Calculated properties

When Sc$_2$Pt$_4$ZnSi$_3$ (space group No. 115) is calculated with DFT (r2SCAN), the colour CIELAB (L*) is 74, the colour CIELAB (a*) is 2, the colour CIELAB (b*) is 4 and the colour CIELAB (C*) is 5.
We ran DFT (r2SCAN) on Y$_4$As$_3$S (space group No. 139) and found that its colour CIELAB (L*) is 62, its colour CIELAB (a*) is -2, its colour CIELAB (b*) is -3 and its colour CIELAB (C*) is 4.
When CaCrGe$_3$ (space group No. 194) is calculated with DFT (r2SCAN), the colour CIELAB (L*) is 79, the colour CIELAB (a*) is -1, the colour CIELAB (b*) is 1 and the colour CIELAB (C*) is 1.
We ran DFT (r2SCAN) on Ba$_6$PtIn$_2$O (space group No. 225) and found that its colour CIELAB (L*) is 63, its colour CIELAB (a*) is 2, its colour CIELAB (b*) is 3 and its colour CIELAB (C*) is 3.